* La3YO (No. 221): HSE06 VRH shear modulus G 27.75 GPa, E_VRH 70.86 GPa, elastic stiffness c11 75.73 GPa, elastic stiffness c12 41.42 GPa, elastic stiffness c44 38.31 GPa, Voigt-Reuss-Hill Poisson ratio ν_VRH 0.277
* Li2TiF6 (lithium hexafluorotitanate) (No. 162): SevenNet-0 (machine-learned potential) VRH shear modulus G 31.42 GPa, E_VRH 79.35 GPa, elastic stiffness c11 92.70 GPa, elastic stiffness c12 31.54 GPa, elastic stiffness c13 36.13 GPa, elastic stiffness c33 111.6 GPa
* MgCd5ZnTe7 (No. 160): r2SCAN+rVV10 enthalpy of formation -0.58 eV per atom
* ordered In0.25Ga0.75P0.25Sb0.25As0.5 (No. 25): PBEsol compression modulus 63 GPa
* SrPtCuZn (No. 160), +1.6% [1-100] uniaxial strain: PBEsol lowest ω_opt(Γ) (< 0 if imaginary) 67.44 cm⁻¹
* PbSn2Te2Se (No. 5): PET-OMAD-S (machine-learned potential) enthalpy of formation -0.36 eV per atom
* alpha-nitrogen (N), P = 2 GPa: vdW-DF-cx (remark: doubtful: the result may have an error that comes from the set-up or the analysis) lowest ω_opt(Γ) (< 0 if imaginary) 72.65 cm⁻¹
* YNiHgGe2 (I-4m2), +0.75% biaxial strain in the (001) plane: PBEsol mean atomic volume 18.3 Å^3/atom
* SrZnGaGe2 (No. 119), keeping the SrMgGaGe2 lattice: PBEsol electronic DOS in a window of about ±0.2 eV centered on the Fermi energy 0.355 states/eV per atom, orientationally averaged unscreened plasma frequency 4.957 eV, bare in-plane plasma frequency ωp,ab 4.407 eV, ħω_p,c 5.906 eV, orientation-averaged ρλ product 16.40 10⁻¹⁶ Ω m², resistivity–mean free path product in the basal plane 19.77 10⁻¹⁶ Ω m²
* L21 TaCo2Al, -2.25% (001) biaxial strain, out-of-plane dimension fixed: EAM (force field) (remark: without LO-TO splitting) highest Γ-point phonon frequency 312 cm⁻¹
* Nb5Fe (No. 123), (001)-plane biaxial strain: +0.8%: PBEsol+SOC electronic DOS in a window of about ±0.2 eV centered on the Fermi energy 1.022 states/eV per atom, maximum local spin moment 1.256 μB, largest single-atom μ_orb (magnitude) 0.036 μB
* AlNbO4 (P21/c): PBEsol0 computed VBM–CBM gap 3.95 eV
* LaAu2Zn2 (Fmmm): r2SCAN electronic DOS in a window of about ±0.4 eV centered on the Fermi energy 0.546 states/eV per atom
* ordered Hf0.5Zr1.5Pt (No. 99): HSE06 mean atomic volume 19.7 Å^3/atom
* Sr2Au2AsPO8 (No. 38): r2SCAN+D3(BJ) mean atomic volume 14.6 Å^3/atom
* ordered Cd0.5Hg0.5S (No. 122), (100)-plane biaxial strain: +1%: HSE06 lowest ω_opt(Γ) (< 0 if imaginary) 35.14 cm⁻¹